First-principles data

Crystal  Space group  Case  Theory  Remark  Result
SiH₂Cl₂ on Mo(110)  -  -  detailed balance with unit sticking on rev-vdW-DF2  this method missed its lab check on binding energies; some starts fell apart, so it may be short-lived  log10 k_des (s⁻¹) at 200 °C -10.6; log10 k_des (s⁻¹) at 300 °C -5.9; log10 k_des (s⁻¹) at 400 °C -2.6
Ru(0001) with one hcp-bound O atom per four top-layer Ru atoms (2×2 periodicity)  -  C atom (in C4F5; bonded to F and 2 C, and to Ru of the surface; one of 2 alike) of reacted hexafluorobutadiene (split into F (on Ru) and C4F5 (on O and Ru)), surface coverage 0.99 nm⁻²  r2SCAN ΔSCF on r2SCAN+rVV10 geometries  its lab check passed, but had no case like this; other products may be lower  C 1s binding energy (referenced to the Fermi level, calibrated to one measured line) 285.34 eV
elementary step CH₃NCH* + * → CH₃NC* + H* on RuAl(100) with Al termination  -  -  rev-vdW-DF2  -  breaking C-H bond distance at the TS 1.89 Å; transition-state imaginary-mode wavenumber with immobile slab atoms, sign dropped 548 cm⁻¹; Q_ads^TS (Bader, net) -2.35 e; ZPE correction to the forward barrier -0.16 eV
aqueous acid attack by H₃O⁺ on cluster-modeled SiO₂ (SiF₃-OSi(OH)₂F) with hydrolytic Si-O bond rupture  -  3 additional explicit water molecules, 1 M etchant, associative mechanism  LC-ωPBE-D3(BJ)/SMD//B3LYP-D4  this method missed its lab check; in ωB97M-V/SMD it lies below a neighboring minimum, so is no barrier from that side; probably too high, as the hydronium must stay beside the bond  Gibbs energy ΔG of transition state 3 (hydrogen transfer step) with respect to infinitely separated reactants at 25 °C 61.7 kJ mol⁻¹
bare Co(0001)  -  C atom (in C2H5; bonded to 3 H and C, and to Co of the surface) of reacted AlEt3 (split into C4H10Al (on Co) and C2H5 (on Co)), coverage 1.19 per nm²  RPBE ΔSCF on r2SCAN+rVV10 geometries  its lab check passed, but had no case like this; other products may be lower  C 1s binding energy (referenced to the Fermi level, calibrated to one measured line) 284.75 eV
otherwise H-passivated 4H-SiC(112̄0)  -  reaction SiHCl3(g) → SiHCl2* + Cl* (dissociative adsorption; SiHCl2 goes to the C atom and Cl to the Si atom) at two bonded surface atoms (bare Si and bare C), periodic surface cell, 1.07 nm²  transition-state theory on HSE06-D3(BJ)//r2SCAN+rVV10  r2SCAN+rVV10 missed its lab check on barriers  log10 of the reaction rate per free site in s⁻¹ from the gas at 1 Torr and 1100 °C 3.3; log10 of the reaction rate per free site in s⁻¹ from the gas at 1 Torr and 1350 °C 3.0; log10 of the reaction rate per free site in s⁻¹ from the gas at 1 Torr and 1600 °C 2.9
TiSi2  Fddd  Zn on Si's site, with a the shortest axis and c the longest  DFT (r2SCAN)  not checked against measurements  defect formation energy relative to the lowest-energy Zn site at the Ti-rich limit where a native defect becomes spontaneous 0.00 eV; defect formation energy relative to the lowest-energy Zn site at the Si-rich limit where a native defect becomes spontaneous 2.13 eV; relative formation energy of Zn (most stable site = 0) at chemical potentials midway between the two limits 0.00 eV
Ta(HCl)(NH)Cl₂ on N-terminated ε-TaN(101̄1)  -  -  rev-vdW-DF2  some starts fell apart, so it may be short-lived  Ta-N bond length of the adsorbed species 2.04 Å; N-H bond length of the adsorbed species 1.03 Å
TiN (titanium mononitride)  Fm3̄m, No. 225  isolated [111] nanowire with a diameter of 0.79 nm, made, 38 atoms/cell, cell formula Ti₁₉N₁₉  DFT (r2SCAN)  this method missed its lab check on elements' work functions; magnetic here, unlike the bulk, perhaps spuriously  workfunction ϕ 3.49 eV
bulk solid Ti(NO₃)₄  -  4 formula units per primitive cell of the P21/c molecular crystal  PBE0-D4//rev-vdW-DF2  the same calculation in rev-vdW-DF2 missed its lab check on differences between like compounds  magnitude of the static lattice energy (vibrations neglected) 67.9 kJ mol⁻¹; sublimation enthalpy ΔH_sub at 298 K 62.6 kJ mol⁻¹; D4 vdW part of the vibrationless sublimation energy 74.2 kJ mol⁻¹
a-InGaZnO₄ (cooling rate 270 K/ps)  -  Zn atom (bonded to 4 O; 3.17 Å from the defect) at an O vacancy (charge 0; the missing O was bonded to 2 In and 2 Zn; nearest metals Zn at 1.7 Å, In at 1.9 Å, In at 2.1 Å, Zn at 2.6 Å and Zn at 3.2 Å)  LAK on r2SCAN geometries  such values missed their lab check; a learned potential made the glass  C_Q(⁶⁷Zn) 32.9 MHz
intermetallic LuRu  Pm3̄m, No. 221  single-crystalline, (111) top surface, in-plane current with I ⟂ [101̄], specularity parameter p = 0 at all surfaces  r2SCAN + a Boltzmann size-effect model  not checked against measurements; its bulk resistivity comes from a calculation that missed its lab check  ρ(295 K) of a square wire, w = h = 5 nm 23.2 μΩ-cm; ρ(295 K) of a square wire, w = h = 10 nm 14.9 μΩ-cm; ρ(295 K) of a square wire, w = h = 20 nm 10.8 μΩ-cm
Pt(OH)(g) dissociating to Pt(g) and OH(g)  -  -  r2SCAN-D4//ωB97X-D3(BJ)  not checked against measurements; a ground state's spin is unsure  bond dissociation energy at 0 K 3.31 eV
NbCl₅ adsorbed on the α-cristobalite SiO₂ (101) surface with 2.4 OSiMe3 nm⁻² and 2.4 OH nm⁻²  -  molecular adsorption, coverage 0.61 nm⁻²  ωB97M-V//r2SCAN+rVV10  not checked against measurements; distant slab atoms move, so it may depend on the cell's size; one of several forms of this termination  binding energy to the surface (negative if bound) -1.01 eV
Si dangling bond with one Ge, one O and one Si neighbour near the interface of HfO₂/SiO₂ on (001)-oriented Si₀.₅Ge₀.₅ strained to Si  -  0.7 Å into the Si0.5Ge0.5 from interface 1, the upper (001) face of Si0.5Ge0.5 against SiO2, total charge 0, reaction: Si• + H2O → Si-OH + H  HISS  one path at one site in one model; the released atom ends up bonded, not free; the products have a lower arrangement; not checked against measurements  FS energy referenced to the separated reactants, neutral dangling bond and gas-phase H₂O -0.17 eV
dissociation of adsorbed Cu(CH₃N(CH₃)CH₂C(CH₃)O) into Cu* and CH₃N(CH₃)CH₂C(CH₃)O* on Cu(111)  -  -  rev-vdW-DF2  DFT didn't follow the whole path  breaking Cu-O bond distance at the TS 2.98 Å; transition-state imaginary-mode wavenumber with immobile slab atoms, sign dropped 36 cm⁻¹; Q_ads^TS (Bader, net) -0.03 e; ZPE correction to the forward barrier -0.03 eV
clean amorphous HfO₂ surface  -  etch step *OH + *OH → *O + H2O(g) (H2O forming from OH and a neighbouring OH; once the site has reacted with 2 HCl), 1.19 nm^2 surface supercell  ωB97M-V//r2SCAN+rVV10  not checked against measurements; a better way to the gas may need less; one patch of a glass that a learned potential made  energy change on desorption of the gaseous product 1.29 eV
missing Rh atom in the fcc Rh(210) surface  -  bulk-terminated surface  RPBE  not checked against measurements; this ideal face wouldn't be stable in equilibrium  formation energy referenced to the bulk 0.00 eV
gas-phase oxygen transfer Ru(chd)(CO)2 + N2O → RuO(chd)(CO)2 + N2  -  chd: 1,3-cyclohexadiene  transition-state theory with Eckart tunneling on r2SCAN-D4//ωB97X-D3(BJ)  the same calculation in ωB97M-V missed its lab check on rates; a lower saddle may exist  decadic logarithm of the reaction rate constant in cm³ per molecule per second at 100 °C in the high-pressure limit -27.0; decadic logarithm of the reaction rate constant in cm³ per molecule per second at 200 °C in the high-pressure limit -24.1; decadic logarithm of the reaction rate constant in cm³ per molecule per second at 300 °C in the high-pressure limit -22.2; decadic logarithm of the reaction rate constant in cm³ per molecule per second at 400 °C in the high-pressure limit -20.9
TiO₂ in non-crystalline form  -  one H2O molecule, bottleneck of one cell, ring = 5 Ti + 5 O, d(bottleneck center–nearest atom) = 1.6 Å in the unperturbed host, guest–host d_min = 1.48 Å for H···O  r2SCAN on r2SCAN+rVV10 geometries  not checked against measurements; a learned potential made the glass; bonds of the glass change; for the intact gas, which may also react with the glass; a lower path may be missing  permeation activation energy E_P (maximum along the most favorable pathway through the glass, measured from the free gas) 1.81 eV; overall diffusion barrier along the optimal minimum-energy path (MEP) through the glass, referenced to the lowest-energy site 2.24 eV
initially unpassivated, dimerized silicon (100) in the buckled p(2×2) structure, after taking up 3.4 HF per nm² by adsorption  -  reaction HF(g) → HF(surface, split or whole), 1.18 nm^2 surface supercell  RPA@PBEsol//r2SCAN+rVV10  r2SCAN+rVV10 missed its lab check on metals  average ΔE of reaction over the coverage range from zero to the present coverage -2.95 eV
aqueous cleavage of the Si-Sb bond of SiH2(OH)-SbH2 (a cluster model of antimony-doped silicon) by HF2⁻  -  3 additional explicit water molecules, 1 M etchant, associative mechanism  ωB97M-V/C-PCM//B3LYP-D4  this method missed its lab check; the vibrations don't confirm a saddle  ΔG_TS1 relative to the sum of the isolated reactants (Si–F bond making, T = 25 °C) 47.3 kJ mol⁻¹
hydroxylated α-Al2O3(0001), with 15.3 bridging OH per nm²  -  surface O atom (bonded to 2 Al, and to Al of the adsorbate; accepting an H bond from O; level with the adsorbate-free surface's top heavy atom; one of 2 alike) beside the adsorbed product of the step (O)2AlMe* + H2O → (O)2Al(OH)* + CH4 (earlier: AlMe3 monomer binds at O-H and loses Me as CH4, then the grafted group loses Me as CH4 to another O-H), coverage 0.73 per nm²  HSE06 ΔSCF on r2SCAN+rVV10 geometries  its lab check passed, but had no case like this; the product may have lower forms  O 1s core ionization energy (relative to the vacuum level of the surface with no adsorbate, calibrated using one experimental peak) 533.94 eV; binding energy offset of the oxygen 1s photoemission peak from the substrate's own peak -0.21 eV
gas-phase reaction CH3CH2SH + cyclo[OSiH2OSiH2] → CH3CH2SSiH2OSiH2OH  -  second reactant: a molecular model of a siloxane ring of two Si; surface modeled: silica  ωB97M-V//ωB97X-D3(BJ)  not checked against measurements  298 K reaction enthalpy -82.0 kJ mol⁻¹; Gibbs free energy of the products relative to the reactants at 100 °C and 1 bar -27.4 kJ mol⁻¹; Gibbs free energy of the products relative to the reactants at 200 °C and 1 bar -11.7 kJ mol⁻¹; Gibbs free energy of the products relative to the reactants at 300 °C and 1 bar 4.0 kJ mol⁻¹; Gibbs free energy of the products relative to the reactants at 400 °C and 1 bar 19.7 kJ mol⁻¹